Calculated properties

crystal	space group	case	functional	remark	change in relaxed cleavage energy per zinc atom (energy of segregation from the crystal to the cleaved surface, negative means embrittlement) [eV]	relative change in relaxed work of separation with respect to the pure crystal [%]	relaxed cleavage energy (sum over both faces) [J/m^2]
AlN	P63mc	cleavage through a sheet of Zn on Al sites in the (10-10) plane, wurtzite structure, 1.62 Zn per nm² or 1 per 4 primitive cells of the plane, neutral cell, cut between atomic planes 1.79 Å apart, with Al and N outermost on both sides	r²SCAN+rVV10 on r²SCAN geometries	not checked against measurements; may depend on the slab's thickness	-1.59	-7.9	4.83